{"formula": "WVS2Se2", "sg": "P-6m2", "xc": "rev-vdW-DF2", "mass per unit volume [g/cm^3]": 6.676, "nearest-neighbor distance averaged over all atoms [Å]": 2.450, "a-axis length [Å]": 3.229, "lattice constant c [Å]": 12.58, "⟨d⟩ from the W site to its 6 NNs [Å]": 2.429}